KLiThTe₃ (P2₁/m) by r2SCAN+rVV10 => mean K Bader volume 23.0 Å³, mean Li Bader volume 3.9 Å³, mean Th Bader volume 24.1 Å³, mean Te Bader volume 52.4 Å³
KBiSnBr₆ (P4₂nm) by r2SCAN+rVV10 => mean K Bader volume 21.3 Å³, mean Bi Bader volume 22.3 Å³, mean Sn Bader volume 23.6 Å³, mean Br Bader volume 42.5 Å³
LaRuAsO (P4/nmm) by r2SCAN => mean La Bader volume 19.5 Å³, mean Ru Bader volume 18.3 Å³, mean As Bader volume 21.6 Å³, mean O Bader volume 13.5 Å³
C₁₂H₁₀N₄O₂ (P2₁/c) by r2SCAN+rVV10 => mean C Bader volume 8.8 Å³, mean H Bader volume 5.2 Å³, mean O Bader volume 17.7 Å³, mean N Bader volume 13.7 Å³
FePd₂Se₂ (Ibam) by r2SCAN => mean Fe Bader volume 10.6 Å³, mean Pd Bader volume 16.7 Å³, mean Se Bader volume 19.8 Å³
HfRuPtZn (F-43m) by r2SCAN => mean Hf Bader volume 11.8 Å³, mean Ru Bader volume 17.9 Å³, mean Pt Bader volume 20.8 Å³, mean Zn Bader volume 11.4 Å³
HoIrIn (P-62m) by r2SCAN => mean Ho Bader volume 16.0 Å³, mean Ir Bader volume 27.0 Å³, mean In Bader volume 19.8 Å³
Y₂Cl₃ (C2/m) by r2SCAN+rVV10 => mean Y Bader volume 19.5 Å³, mean Cl Bader volume 28.2 Å³
W₂Mo (Fmmm) by r2SCAN => mean W Bader volume 16.2 Å³, mean Mo Bader volume 15.1 Å³
MnFe₇(PO₄)₈ (Pm) by r2SCAN+U => mean Mn Bader volume 8.4 Å³, mean Fe Bader volume 7.9 Å³, mean P Bader volume 2.7 Å³, mean O Bader volume 14.5 Å³
Ca₅Ag₂Au (I4/mcm) by r2SCAN => mean Ca Bader volume 17.5 Å³, mean Ag Bader volume 40.6 Å³, mean Au Bader volume 58.0 Å³
Li₃CaReN₃ (R-3) by r2SCAN => mean Li Bader volume 3.0 Å³, mean Ca Bader volume 12.9 Å³, mean Re Bader volume 15.9 Å³, mean N Bader volume 18.2 Å³